First-principles data

compound	system	functional	remark	result
gaseous Fe(OH)	name: hydroxoiron	ωB97M-V//ωB97X-D3(BJ)	a ground state's spin is unsure	Fe 4s character of the orbital vacated on vertical ionization 76 %; O 2p character of the orbital vacated on vertical ionization 6 %; fraction of the orbital vacated by vertical ionization not spanned by the occupied free-atom shells 13 %; RMS radius of the orbital vacated by vertical ionization 1.7 Å
gaseous FeCl	name: iron monochloride	ωB97M-V//ωB97X-D3(BJ)	a ground state's spin is unsure	Fe 4s character of the orbital vacated on vertical ionization 73 %; Cl 3p character of the orbital vacated on vertical ionization 12 %; fraction of the orbital vacated by vertical ionization not spanned by the occupied free-atom shells 12 %; RMS radius of the orbital vacated by vertical ionization 1.8 Å
gaseous Fe(allyl)	name: (allyl)iron	ωB97M-V//ωB97X-D3(BJ)	a ground state's spin is unsure	Fe 4s character of the orbital vacated on vertical ionization 81 %; C 2p character of the orbital vacated on vertical ionization 8 %; fraction of the orbital vacated by vertical ionization not spanned by the occupied free-atom shells 8 %; RMS radius of the orbital vacated by vertical ionization 1.9 Å